{"formula": "KHgO", "sg": "C2/m", "xc": "DFT-PBEsol", "V/N [Å^3/atom]": 25}